Computed values

KAg2PCl6 [R3], +3% (0001) biaxial strain
functional: r2SCAN
volume: 28.3 Å³ per atom

Al5Ga2P6As [R3m], pressurized to 3 GPa
functional: r2SCAN
harmonic mean of the directional hole effective masses: 0.405 m0

Pb2Ti2O5 [P4/mmm]
functional: HSE12s
computed band gap Eg: 0.00 eV

B2 PdAl [Pm-3m]
functional: MS2
mean density of states in a window of roughly ±0.2 eV centred on EF: 0.316 states/eV per atom
Fermi velocity averaged over the Fermi surface: 9.837 10⁵ m/s